Formula; Space group; Case; Theory; Remark; Result
monoclinic HZO (HfZrO4); Pc; vacancy–C defect pair (v_O–C_O), polar orthorhombic phase, Hf and Zr in alternate (001) planes, charge -1, spin 1/2, on the O site with 1 Hf and 2 Zr at a mean 2.11 Å and the O site with 2 Hf and 2 Zr at a mean 2.19 Å, about C1 symmetry, nucleus: Zr with 6 O at 2.11 to 2.23 Å, with the most spin; DD-PBE0 on HSE06 geometries; this charge is never the stable one; "⁹¹Zr quadrupole coupling constant CQ -48.9 MHz; spin-up minus spin-down electron count in the atom's Voronoi cell 0.347 electrons"
Si-O bond breaking by HF(aq) in SiO2 modeled as a Si(OSiH3)(OH)2-OH cluster; -; 3 further explicit waters, etchant at 1 mol/L, associative path; PBE0-D3(BJ)/SMD//B3LYP-D4; "this method missed its lab check; the change with temperature is unreliable"; log10 k (Eyring, per bond, k in s⁻¹, 80 °C, 1 M etchant) 2.9
reaction AlH2(Cp)* → AlH2* + (Cp)* on Al/Ni-terminated NiAl(110); -; -; RPBE//rev-vdW-DF2; no saddle was found on the path; "ΔE_max of the proposed path vs. adsorbed reactant 1.12 eV; barrier along the proposed path, relative to the gas-phase reactant -0.17 eV"
acetic acid on the clean TiN(100) surface; -; coverage 0.86 per nm², intact; vdW-DF2; -; shortest O(adsorbate)-Ti(surface) bond length 2.25 Å
gaseous IO2; -; name: iodine dioxide; CCSD(T)//ωB97X-D3(BJ); not checked against measurements; "vertical IE 10.03 eV; AIE 10.02 eV; EA (vertical) 2.32 eV; AEA 2.55 eV; first VDE of the corresponding monoanion 2.56 eV"
electron-induced heterolytic cleavage of an isolated H2O2 molecule into OH⁺ and OH⁻ ions; -; parent molecule: hydrogen peroxide; CCSD(T)//ωB97X-D3(BJ); not checked against measurements; 0 K thermochemical threshold energy 13.18 eV
Σ5 (210) symmetric tilt grain boundary about the [001] axis in L12 Al3Sc, with Sc substituting for Al; -; 0.89 solute atoms per nm²; PBEsol + Landauer transport; "the same calculation in r2SCAN missed its lab check on pure metals' clean boundaries; may not be converged"; "RA_doped − RA_clean 0.25 fΩ m²; resistance-area product 1.73 fΩ m²; average electron reflection coefficient 50.1 %; Landauer conductance per unit area 0.2890 ×10¹⁵ S/m²"
gaseous PGMEA; -; name: 1-methoxy-2-propyl acetate; ωB97M-V//ωB97X-D3(BJ); "not checked against measurements; the ion is at best metastable"; adiabatic electron affinity (anion is a weakly bound complex of fragments) -0.19 eV
amorphous Al2O3 surface with an OH density of 7.2 nm⁻²; -; 1,3-diisopropylimidazol-2-ylidene adsorbed, 2.22 nm² cell; transition-state theory on optB88-vdW//r2SCAN+rVV10; "not checked against measurements; one patch of a glass that a learned potential made; the slab has a lower form"; "Arrhenius E_des for intact molecular desorption at 250 °C 2.13 eV; log10[k_des,mol (s⁻¹)] at 150 °C -6.4; log10[k_des,mol (s⁻¹)] at 250 °C -1.5; log10[k_des,mol (s⁻¹)] at 350 °C 1.8; log10[k_des,mol (s⁻¹)] at 450 °C 4.1"
the reaction Mo(CH2CHCHCH2)3(g) + 3/2 NH3(g) → Mo(s) + 21/4 C2H4(g) + 3/2 HCN(g); -; -; RPBE//rev-vdW-DF2; this method missed its lab check, putting depositions too far uphill; "ΔEel for the reaction 1.65 eV; free energy change of the reaction at 200 °C, 1 bar of each gas -2.32 eV; free energy change of the reaction at 300 °C, 1 bar of each gas -3.06 eV; free energy change of the reaction at 400 °C, 1 bar of each gas -3.80 eV"
interstitial O at the (113) twin boundary in C54 TiSi2; -; 1.4 solute atoms per nm², with a the shortest axis and c the longest; r2SCAN + Landauer transport; "this method missed its lab check on pure metals' clean boundaries; may not be converged"; "RA_doped − RA_clean 0.25 fΩ m²; resistance-area product 1.92 fΩ m²; average electron reflection coefficient 53.6 %; Landauer conductance per unit area 0.2789 ×10¹⁵ S/m²"
amorphous In-Ga-Zn oxide (In:Ga:Zn = 4:2:3); -; "O atom (bonded to 1 In and 2 Ga; to 2 In and 1 Ga without the defect; 3.79 Å from the defect) at an O vacancy holding one H (charge +1; as H on metal; the missing O was bonded to 1 In, 1 Ga and 2 Zn; nearest metals Zn at 1.9 Å, Zn at 2.0 Å, Ga at 2.9 Å, Ga at 3.0 Å and In at 3.7 Å)"; r2SCAN; "such values missed their lab check; a learned potential made the glass; includes a lasting rearrangement of the glass"; "¹⁷O quadrupolar coupling constant C_Q 4.19 MHz; asymmetry parameter η of the electric field gradient tensor 0.28"
cyclo[C(CH2CH3)(SiH2)CHCHCHCH]* → cyclo[C(CH2CH3)(SiH)CHCHCHCH]* + H* on Ni-terminated δ-Ni2Si(100) (axes b < a < c); -; -; rev-vdW-DF2; this method missed its lab check; activation barrier relative to the adsorbed reactant 0.20 eV
gas-phase dissociative ionization e⁻ + FeCp(CO) → FeCp⁺ + CO + 2 e⁻; -; -; ωB97M-V//ωB97X-D3(BJ); not checked against measurements; 0 K thermochemical threshold energy 8.18 eV
gas-phase reaction Hf(CH3O)(MeCp)2(CH3) + SiH3OH → Hf(OSiH3)(CH3O)(MeCp)(CH3) + MeCpH; -; "second reactant: a molecular model of a lone silanol, in its smallest model; surface modeled: silica; MeCpH: 1-methylcyclopentadiene"; PW6B95-D3(BJ)//ωB97X-D3(BJ); not checked against measurements; reaction enthalpy ΔHr (298 K) -12.9 kJ/mol
bare (-111) surface of monoclinic HfO2; -; "surface Hf atom (bonded to 5 O, and to F of the adsorbate; 1.1 Å below the adsorbate-free surface's top heavy atom) beside reacted F2 (split into 2 × F (on Hf)), coverage 0.76 per nm²"; PBEsol ΔSCF on r2SCAN+rVV10 geometries; "its lab check passed, but had no case like this; its calibration, in a metal, may not carry over; other products may be lower; less sure for a transition metal in a compound"; Hf 4f7/2 core-level binding energy (CLBE, from the surface's pre-adsorption vacuum level, aligned to one measured peak) 21.45 eV